Calculated properties

At the RPBE//rev-vdW-DF2 level, CH$_3$NC(CH$_2$)NCH$_3$* → CH$_3$NCNCH$_3$* + CH$_2$* on Si-terminated CoSi$_2$(111) with 16.1 preadsorbed Si atoms/nm² (supercell area of 1.12 nm²) (remark: the barrier may be too high, as the path starts above the reactants' lowest state; the surface itself rearranges) shows an activation barrier from the adsorbed reactant of 1.86 eV and a reverse activation barrier from the separately adsorbed products of 1.05 eV.